First-principles data

Q: What does rev-vdW-DF2//r2SCAN+rVV10 give for the reaction S-H* + ZnEt2 → S-ZnEt* + C2H6 (first ligand exchange) on Ge(100)-(2×1) with SH-Ge-Ge-H dimers, all oriented the same way along the row (1.28 nm² cell) (remark: not checked against measurements)?
A: The reactant adsorption energy (negative if bound) is -0.53 eV, the E_rxn (separated products vs. separated reactants) is -1.64 eV, the E(separated products, best site found) − E(separated reactants) is -1.75 eV, the energy of the adsorbed products relative to the separated reactants, before desorption is -1.83 eV and the energy needed to release the adsorbed product into the gas phase is 0.20 eV.

Task: estimate the r2SCAN+rVV10 result for the reaction Si-H* + MgCp2 → Si-C5H5* + MgH(C5H5) (ligand's swap with surface hydrogen) on hydrogen-passivated Si(100)-2×1 surface with one H bonded to each dimer Si atom (1.18 nm² cell) (remark: not checked against measurements).
Answer: E_ads before reaction (negative = bound) -0.50 eV, energy of reaction ΔE_r (reactants and products both separated) 1.24 eV, reaction energy ΔE_r before product desorption, referenced to the separated reactants 0.91 eV and energy change on desorption of the product molecule (adsorbed → gas) 0.33 eV

Q: What does r2SCAN+rVV10 give for the etch step (*C)3CH + H2O(g) → (*C)2CH(OH) + *CH (H2O breaking the C-C back bond) on diamond(111):H at one monolayer, one H bonded to each outermost C atom (0.88 nm² cell) (remark: not checked against measurements)?
A: The E_ads of the reactant (negative if bound) is -0.13 eV, the relative energy of the product (separated reactants = 0) is 5.38 eV and the reaction energy from separated reactants to product at the most favorable site found is 5.30 eV.

Task: estimate the HSE06-D3(BJ)//r2SCAN+rVV10 result for the reaction O-SiCl3* + H2O → O-SiCl2(OH)* + HCl (co-reactant's ligand exchange; following O-H* + SiCl4 → O-SiCl3* + HCl; the grafted Si is bonded to one O of the surface) on amorphous InGaZnO4 with 6.9 OH groups per square nanometer (1.16 nm² cell) (remark: not checked against measurements; one patch of a glass that a learned potential made).
Answer: reactant adsorption energy (negative if bound) -0.78 eV, E_rxn (separated products vs. separated reactants) -0.14 eV, E(separated products, best site found) − E(separated reactants) -0.42 eV, energy of the adsorbed products relative to the separated reactants, before desorption -0.46 eV and energy needed to release the adsorbed product into the gas phase 0.32 eV